Calculated properties

CoPtCu4 intermetallic (P-3m1, #164), (10-10) surface, d_slab = 6.7 Å by optPBE-vdW -> magnetic moment per atom 0.27 μB/atom
TaMn5Al4 intermetallic (P4/mmm, #123), (101) surface, d_slab = 11.7 Å by PBEsol -> magnetic moment per atom 0.92 μB/atom
cesium indium chromium iodide (Cs2InCrI6) (Fm-3m, #225), (110) surface, d_slab = 16.6 Å by HISS (remark: not the ground state) -> magnetic moment per atom 0.30 μB/atom
TiFeIrGa intermetallic (F-43m, #216), (110) surface, d_slab = 8.4 Å by r2SCAN (remark: doubtful) -> magnetic moment per atom 0.35 μB/atom
WCo8 intermetallic (I4/mmm, #139) by r2SCAN-L -> magnetic moment per atom 1.13 μB/atom
Zr3CoAl3Sn2 (P-62m), (10-10) surface, 6.0 Å film by r2SCAN -> magnetic moment per atom 0.00 μB/atom
manganese germanide (Mn3Ge) (P6_3/mmc, #194) by r2SCAN -> magnetic moment per atom 1.39 μB/atom [experiment: Mn3Ge (D0_22, I4/mmm): saturation moment per atom 0.23 μB (298 K, composition Mn3.4Ge)]
Co4Ni5 intermetallic (I4/mmm, #139), (100) surface, d_slab = 7.4 Å by LDA -> magnetic moment per atom 1.12 μB/atom
ordered MnRuRhSi0.5Ge0.5 (P-4m2, #115) by v2-sregTM -> magnetic moment per atom 1.00 μB/atom
monoclinic wolframite-type CuWO4, (010) surface, d_slab = 5.5 Å by PBEsol+SOC (remark: not the ground state) -> magnetic moment per atom 0.15 μB/atom
Cs2MoOBr5 (I4mm), (100) surface, 3.7 Å film by HISS -> magnetic moment per atom 0.11 μB/atom
TaMnNiRh5 intermetallic (Pmmm, #47) by PBEsol+SOC -> magnetic moment per atom 0.41 μB/atom
uranium arsenide (UAs2) (Pnma, #62) by r2SCAN -> magnetic moment per atom 0.68 μB/atom
Fe5Co2Pt2Ni intermetallic (P4mm, #99), (110) surface, d_slab = 3.8 Å by HSE06 -> magnetic moment per atom 2.20 μB/atom
PdNi2 (P-3m1) by r2SCAN -> magnetic moment per atom 0.62 μB/atom
UCuBi2 intermetallic (P4/nmm, #129), (100) surface, d_slab = 6.8 Å by HSE06 (remark: not the ground state) -> magnetic moment per atom 0.69 μB/atom